{"formula": "Fm-3m Pt(111) on P63/mmc LiNbO2(0001)", "xc": "r2SCAN+rVV10", "remark": "this method failed a lab check: work of separation", "work of separation per unit area [J/m²]": 1.44}
{"formula": "cubic VN (100) deposited on orthorhombic BaCu2Se2 (100)", "xc": "r2SCAN+rVV10", "remark": "this method failed a lab check: work of separation", "work of separation per unit area [J/m²]": 1.26}
{"formula": "tetragonal Pd4Se (001) deposited on tetragonal MgSb2O6 (001)", "xc": "r2SCAN+rVV10", "remark": "this method failed a lab check: work of separation", "work of separation per unit area [J/m²]": 2.07}
{"formula": "cubic SrF2 (111) deposited on rhombohedral TlErS2 (0001)", "xc": "r2SCAN+rVV10", "work of separation per unit area [J/m²]": 0.195, "shortest interatomic distance across the interface [angstrom]": 3.29, "interface dipole Δ [eV]": -0.0392}
{"formula": "cubic Al (110) deposited on rhombohedral SrNiF6 (11-20)", "xc": "r2SCAN+rVV10", "remark": "this method failed a lab check: work of separation", "work of separation per unit area [J/m²]": 4.24}
{"formula": "P63/mmc BN(0001) on F-43m CdS(111)A, fit 2", "xc": "r2SCAN+rVV10", "work of separation per unit area [J/m²]": 0.409, "shortest interatomic distance across the interface [angstrom]": 2.74, "interface dipole Δ [eV]": -0.681}
{"formula": "trigonal MgBr2 (0001) deposited on TiO2 (110) [P4_2/mnm]", "xc": "r2SCAN+rVV10", "work of separation per unit area [J/m²]": 0.226, "shortest interatomic distance across the interface [angstrom]": 3.09, "interface dipole Δ [eV]": -0.0242}
{"formula": "orthorhombic YAlO3 (001) deposited on cubic La2Hf2O7 (110)", "xc": "r2SCAN+rVV10", "work of separation per unit area [J/m²]": 1.14, "shortest interatomic distance across the interface [angstrom]": 1.90, "interface dipole Δ [eV]": 0.636}
{"formula": "cubic LaS (100) deposited on cubic ScPt3 (100), lattice match 2", "xc": "r2SCAN+rVV10", "work of separation per unit area [J/m²]": 3.20, "shortest interatomic distance across the interface [angstrom]": 3.02, "Φ(film) − Φ(substrate) [eV]": -3.09}
{"formula": "cubic AgBr (100) deposited on tetragonal PbTiO3 (100)", "xc": "r2SCAN+rVV10", "work of separation per unit area [J/m²]": 0.911, "shortest interatomic distance across the interface [angstrom]": 2.72, "interface dipole Δ [eV]": 0.591}
{"formula": "Fe (110)–Mg2SiO4 (100) interface", "xc": "r2SCAN+rVV10", "remark": "this method failed a lab check: a work of adhesion's change between two substrates", "interface separation energy [J/m²]": 1.13, "adhesion work (no more than twice the surface energy of the metal) [J/m²]": 1.13, "equilibrium contact angle [deg]": 127}
{"formula": "cubic SrMg (110) deposited on monoclinic GdNbO4 (110)", "xc": "r2SCAN+rVV10", "remark": "this method failed a lab check: work of separation", "work of separation per unit area [J/m²]": 1.25}